First-principles data

According to r2SCAN shifted to the HSE06 gap, Bi$_2$CmO$_4$Br [No. 123] has a refractive index at 589 nm (across c) of 2.38 and a refractive index at 589 nm (along c) of 2.28. According to r2SCAN shifted to the HSE06 gap, SrMgRu$_2$O$_8$ [No. 164] has a refractive index at 589 nm (across c) of 2.22 and a refractive index at 589 nm (along c) of 2.10. At the r2SCAN shifted to the HSE06 gap with spin–orbit coupling level, Na$_4$Au$_2$BiP [No. 38] shows a refractive index at 589 nm (along a) of 2.58, a refractive index at 589 nm (along b) of 3.25 and a refractive index at 589 nm (along c) of 4.46. According to r2SCAN+rVV10 shifted to the HSE06 gap, KBiCl4 [C2/c] has a refractive index at 589 nm (at 33° from c) of 1.86, a refractive index at 589 nm (at 54° from a) of 1.90 and a refractive index at 589 nm (along b) of 1.91. At the r2SCAN+U shifted to the HSE06 gap level, NaFe(SO4)F [C2/c] shows a refractive index at 589 nm (at 4° from a) of 1.61, a refractive index at 589 nm (nearly perpendicular to the ab plane) of 1.62 and a refractive index at 589 nm (along b) of 1.63. According to r2SCAN+rVV10 shifted to the HSE06 gap, CsScCl$_4$ [No. 60] has a refractive index at 589 nm (along a) of 1.66, a refractive index at 589 nm (along b) of 1.66 and a refractive index at 589 nm (along c) of 1.64. According to r2SCAN shifted to the HSE06 gap, SrCd3O4 [Cmmm] has a refractive index at 589 nm (along a) of 2.38, a refractive index at 589 nm (along b) of 2.37 and a refractive index at 589 nm (along c) of 2.36. According to r2SCAN+rVV10 shifted to the HSE06 gap, C$_{14}$H$_{26}$CuO$_{20}$S$_2$ [No. 2] has a refractive index at 589 nm (at 5° from a) of 1.50, a refractive index at 589 nm (at 19° from b) of 1.71 and a refractive index at 589 nm (at 10° from c) of 1.76. At the r2SCAN+U shifted to the HSE06 gap level, Li2FeP2O7 [P21] shows a refractive index at 589 nm (nearly perpendicular to the ab plane) of 1.61, a refractive index at 589 nm (at 6° from a) of 1.62 and a refractive index at 589 nm (along b) of 1.63. According to r2SCAN shifted to the HSE06 gap, Sr3(AsO4)2 [R-3m] has a refractive index at 589 nm (across c) of 1.78 and a refractive index at 589 nm (along c) of 1.79. According to r2SCAN shifted to the HSE06 gap, LaAs$_3$O$_9$ [No. 20] has a refractive index at 589 nm (along a) of 1.76, a refractive index at 589 nm (along b) of 1.76 and a refractive index at 589 nm (along c) of 1.71. At the r2SCAN shifted to the HSE06 gap level, LiVN2 [I-42d] shows a refractive index at 589 nm (across c) of 3.09 and a refractive index at 589 nm (along c) of 3.47. According to r2SCAN shifted to the HSE06 gap, CaY$_4$S$_7$ [No. 8] has a refractive index at 589 nm (at 34° from c) of 2.50, a refractive index at 589 nm (at 19° from a) of 2.58 and a refractive index at 589 nm (along b) of 2.63. At the r2SCAN+rVV10 shifted to the HSE06 gap level, K$_6$OBr$_2$Cl$_2$ [No. 12] shows a refractive index at 589 nm (along b) of 1.57, a refractive index at 589 nm (nearly perpendicular to the bc plane) of 1.58 and a refractive index at 589 nm (at 7° from c) of 1.59. According to r2SCAN shifted to the HSE06 gap, BaY$_2$Si$_3$O$_{10}$ [No. 11] has a refractive index at 589 nm (along b) of 1.72, a refractive index at 589 nm (at 44° from c) of 1.73 and a refractive index at 589 nm (at 27° from a) of 1.74. According to r2SCAN+rVV10 shifted to the HSE06 gap, Y2I2Cl [C2/m] has a refractive index at 589 nm (along b) of 1.98, a refractive index at 589 nm (perpendicular to the bc plane) of 2.11 and a refractive index at 589 nm (along c) of 2.68. At the r2SCAN+rVV10 shifted to the HSE06 gap level, C14H19NO3S [P-1] shows a refractive index at 589 nm (at 49° from a) of 1.61, a refractive index at 589 nm (at 38° from b) of 1.80 and a refractive index at 589 nm (at 41° from a) of 1.82. According to r2SCAN+rVV10 shifted to the HSE06 gap, C$_{12}$H$_9$Cl$_4$NO$_2$ [No. 2] has a refractive index at 589 nm (at 50° from a) of 1.56, a refractive index at 589 nm (at 34° from c) of 2.00 and a refractive index at 589 nm (at 36° from b) of 2.07. According to r2SCAN+U shifted to the HSE06 gap, Ni$_2$CoMn$_3$(PO$_4$)$_6$ [No. 1] has a refractive index at 589 nm (at 47° from b) of 2.08, a refractive index at 589 nm (at 53° from a) of 2.26 and a refractive index at 589 nm (at 9° from c) of 2.26. According to r2SCAN+rVV10 shifted to the HSE06 gap, NaSn2SbCl8 [P2/m] has a refractive index at 589 nm (along b) of 2.20, a refractive index at 589 nm (nearly perpendicular to the bc plane) of 2.30 and a refractive index at 589 nm (at 6° from c) of 2.30. According to r2SCAN+U+rVV10 shifted to the HSE06 gap, triclinic KVI4 [#2] has a refractive index at 589 nm (at 36° from a) of 1.94, a refractive index at 589 nm (at 59° from a) of 2.17 and a refractive index at 589 nm (at 34° from b) of 2.29. At the r2SCAN+rVV10 shifted to the HSE06 gap level, C$_{12}$H$_8$Br$_2$N$_2$O$_2$Ru [No. 7] shows a refractive index at 589 nm (at 4° from c) of 1.90, a refractive index at 589 nm (nearly perpendicular to the bc plane) of 2.01 and a refractive index at 589 nm (along b) of 2.06. According to r2SCAN+U shifted to the HSE06 gap, In$_2$VO$_5$ [No. 63] has a refractive index at 589 nm (along a) of 2.16, a refractive index at 589 nm (along b) of 2.10 and a refractive index at 589 nm (along c) of 2.09. According to r2SCAN shifted to the HSE06 gap, SrTiGe2O7 [C2] has a refractive index at 589 nm (along b) of 1.92, a refractive index at 589 nm (at 15° from c) of 1.93 and a refractive index at 589 nm (at 24° from a) of 1.96. According to r2SCAN shifted to the HSE06 gap, Cu$_3$AuS$_2$ [No. 166] has a refractive index at 589 nm (across c) of 2.70 and a refractive index at 589 nm (along c) of 2.83. At the r2SCAN shifted to the HSE06 gap level, Y2MgZrO6 [P21/c] shows a refractive index at 589 nm (at 17° from c) of 1.96, a refractive index at 589 nm (along b) of 2.00 and a refractive index at 589 nm (at 16° from a) of 2.02. According to r2SCAN+rVV10 shifted to the HSE06 gap, LaUSe$_4$ [No. 12] has a refractive index at 589 nm (nearly perpendicular to the bc plane) of 3.15, a refractive index at 589 nm (at 9° from c) of 3.37 and a refractive index at 589 nm (at 4° from b) of 3.76. According to r2SCAN+rVV10 shifted to the HSE06 gap, C12H16CuN2O8 [P-1] has a refractive index at 589 nm (at 5° from b) of 1.49, a refractive index at 589 nm (at 31° from a) of 1.76 and a refractive index at 589 nm (at 42° from c) of 1.80. At the r2SCAN+rVV10 shifted to the HSE06 gap level, C$_{32}$H$_{32}$N$_2$ [No. 2] shows a refractive index at 589 nm (at 50° from c) of 1.76, a refractive index at 589 nm (at 22° from a) of 1.90 and a refractive index at 589 nm (at 42° from c) of 2.17. At the r2SCAN shifted to the HSE06 gap level, Ca$_5$SiO$_4$(AsO$_4$)$_2$ [No. 19] shows a refractive index at 589 nm (along a) of 1.71, a refractive index at 589 nm (along b) of 1.71 and a refractive index at 589 nm (along c) of 1.72. At the r2SCAN shifted to the HSE06 gap with spin–orbit coupling level, SrPbBr$_4$ [No. 10] shows a refractive index at 589 nm (along a) of 2.01, a refractive index at 589 nm (along c) of 2.11 and a refractive index at 589 nm (along b) of 2.12. At the r2SCAN+rVV10 shifted to the HSE06 gap level, C$_8$H$_9$N$_3$ [No. 14] shows a refractive index at 589 nm (along b) of 1.79, a refractive index at 589 nm (at 10° from a) of 1.85 and a refractive index at 589 nm (nearly perpendicular to the ab plane) of 2.01.